Calculated properties

We ran r2SCAN meta-GGA on TaAlCo2Cu2 [Imm2] (remark: doubtful: the cell and its end members may not have kept one structure) and found that its ΔH_mix relative to TaAlCo₄ (F4̄3m) and TaAlCu₄ (F4̄3m) is -10.52 meV per atom.